Calculated properties

crystal  space group  theory  result
PtGeTe2Br2  #156  hybrid DFT (HSE06)  theoretical VBM–CBM gap 1.08 eV
KAg2NbSe4  #40  r2SCAN+rVV10  atomic volume 29.0 Å³/atom
GdGaWO6  P321  r2SCAN+U  atomic volume 12.1 Å³/atom
CuNiMn6O12  P1  DFT (r2SCAN)  maximum local magnetic moment 3.79 μB; magnetisation μ0M 0.03 T; absolute value of the spin polarization at EF 4 %; min(E_non-FM) − EFM -47 meV per magnetic atom